First-principles data

formula & case & functional & remark & electron affinity χ [eV] \\
\hline
MgP2SnS6 & sheet, +1.6% biaxial strain in its plane & DFT-PBEsol & - & 3.97 \\
Ga₂TeSe & ultrathin sheet & DFT-PBE & doubtful & 4.35 \\
Bi₂MnTe₄ & ultrathin sheet, +3% biaxial strain in its plane & SCAN & - & 4.60 \\
SnMgS₂ & ultrathin sheet & DFT-PBE & doubtful & 4.64 \\
Hf₂SSe₃ & ultrathin sheet, +1.5% biaxial strain in its plane & DFT-PBE & - & 4.99 \\
PtSSe & ultrathin sheet & DFT-PBEsol & doubtful & 4.83 \\
Ge2PBr & sheet, +2% biaxial strain in its plane & DFT-r2SCAN & - & 4.42 \\
Bi2SeTe2 & sheet & DFT-HSE06 & doubtful & 4.83 \\
TiHfS₆ & ultrathin sheet & DFT (LDA) & doubtful & 5.46 \\
BSb & ultrathin sheet & DFT-PBEsol & - & 4.25 \\
Sn₂SSe & ultrathin sheet & DFT-PBE & - & 3.29 \\
MoWS₄ & ultrathin sheet, -2% uniaxial strain along a shortest lattice vector & HSE06@PBE & - & 3.53 \\
HgPSeS₂ & ultrathin sheet, on the lattice of HgSbSeS2 & DFT-PBE & - & 4.33 \\
Ga₅AlSe₆ & ultrathin sheet & DFT-PBEsol & doubtful & 3.93 \\
BiSbTe₃ & ultrathin sheet, +3% biaxial strain in its plane & DFT-PBE & - & 4.74 \\
Al₂SeS & ultrathin sheet & DFT-PBE & - & 3.93 \\